Simulation summary

Compound & Symmetry & System & Theory & Result & measured \\
\hline
scandium monoselenide & Fm$\bar{3}$m, #225 & with the lattice vectors of YSe & DFT-LDA & density of states within about 0.2 eV of the Fermi level 0.719 states/eV per atom; mean Fermi velocity 5.799 10⁵ m/s & - \\
lanthanum digermanide & P6/mmm, #191 & - & DFT (PBEsol) & density of states within about 0.2 eV of the Fermi level 0.689 states/eV per atom; mean Fermi velocity 5.431 10⁵ m/s & - \\
rock-salt scandium antimonide & Fm$\bar{3}$m, #225 & under 4.5 GPa & DFT (PBEsol) & density of states within about 0.2 eV of the Fermi level 0.185 states/eV per atom; mean Fermi velocity 7.247 10⁵ m/s; shear modulus (Hill average) 40.82 GPa; Young's modulus (Hill average) 106.3 GPa; elastic constant C11 213.5 GPa; elastic constant C12 27.44 GPa & - \\
L12 Zr$_{3}$Al & - & under 6 GPa & DFT (PBEsol) & density of states within about 0.2 eV of the Fermi level 0.679 states/eV per atom; mean Fermi velocity 3.688 10⁵ m/s; Drude plasma energy (mean over directions) 4.003 eV; resistivity times mean free path, ρλ (mean over directions) 13.97 10⁻¹⁶ Ω m² & - \\
C16 Zr$_{2}$Ni & I4/mcm, #140 & with the lattice vectors of Zr$_{2}$Si & DFT (PBEsol) & density of states within about 0.2 eV of the Fermi level 1.122 states/eV per atom; Drude plasma energy (mean over directions) 3.001 eV; Drude plasma energy (in the basal plane) 3.107 eV; Drude plasma energy (along c) 2.778 eV; resistivity times mean free path, ρλ (mean over directions) 13.82 10⁻¹⁶ Ω m²; resistivity times mean free path, ρλ (in the basal plane) 13.67 10⁻¹⁶ Ω m² & - \\
L12 LaPd$_{3}$ & - & biaxially strained by -2.4% in the (001) plane & DFT (PBE) & density of states within about 0.2 eV of the Fermi level 0.253 states/eV per atom; mean Fermi velocity 7.169 10⁵ m/s & - \\
Ti$_{4}$CN$_{3}$ & P4/mmm, #123 & - & DFT (PBEsol) & density of states within about 0.2 eV of the Fermi level 0.380 states/eV per atom; shear modulus (Hill average) 208.1 GPa; Young's modulus (Hill average) 504.6 GPa; elastic constant C11 556.0 GPa; elastic constant C12 198.3 GPa; elastic constant C13 124.2 GPa & - \\
Ta-W compound TaW$_{2}$ & Fmmm, #69 & - & LAK & density of states within about 0.2 eV of the Fermi level 0.457 states/eV per atom; mean Fermi velocity 7.238 10⁵ m/s & - \\
hcp Ag & P63/mmc & started as hcp & SCC-DFTB (tight binding) & density of states within about 0.2 eV of the Fermi level 0.342 states/eV per atom; mean Fermi velocity 11.48 10⁵ m/s; energy relative to the fcc structure 2.10 meV/atom & - \\
palladium & Fm$\bar{3}$m, #225 & under 5 GPa & DFT (PBE) & density of states within about 0.2 eV of the Fermi level 2.196 states/eV per atom; mean Fermi velocity 2.821 10⁵ m/s; Drude plasma energy (mean over directions) 7.197 eV; resistivity times mean free path, ρλ (mean over directions) 4.248 10⁻¹⁶ Ω m² & Pd (Fm-3m) at ambient pressure: plasma energy = 5.5 eV \\
AlB2-type niobium diboride & - & +2% [11$\bar{2}$0] uniaxial strain, lateral dimensions fixed & r2SCAN meta-GGA & density of states within about 0.2 eV of the Fermi level 0.337 states/eV per atom; mean Fermi velocity 8.230 10⁵ m/s; Drude plasma energy (mean over directions) 8.374 eV; resistivity times mean free path, ρλ (mean over directions) 6.307 10⁻¹⁶ Ω m²; energy relative to the unstrained cell 6.796 meV/atom; uniaxial stress, positive in tension 11.47 GPa & - \\
beta-Zr & Im-3m & - & DFT (PBE) & density of states within about 0.2 eV of the Fermi level 1.819 states/eV per atom; mean Fermi velocity 4.014 10⁵ m/s; Drude plasma energy (mean over directions) 6.361 eV; resistivity times mean free path, ρλ (mean over directions) 5.706 10⁻¹⁶ Ω m²; energy relative to the hcp structure 82.98 meV/atom & - \\